First-principles data

Q: What does r2SCAN+rVV10 shifted to the HSE06 gap give for KCa₂Cd₂Sb₃ (Pnma, no. 62)?
A: The computed excess of the optical onset over the energy gap is 0.53 eV, the direct optical absorption onset E_onset at 10 μm⁻¹ is 2.10 eV, the coefficient of direct absorption for 589 nm light is 10 per μm and the ideal solar cell efficiency for a 0.5 μm thick absorber with direct absorption only is 11.1 %.

Q: What does r2SCAN+rVV10 shifted to the HSE06 gap give for Na₂TcI₈ (C2/m, no. 12)?
A: The computed excess of the optical onset over the energy gap is 0.42 eV, the direct optical absorption onset E_onset at 10 μm⁻¹ is 2.30 eV, the coefficient of direct absorption for 589 nm light is 1.7 per μm and the ideal solar cell efficiency for a 0.5 μm thick absorber with direct absorption only is 18.2 %.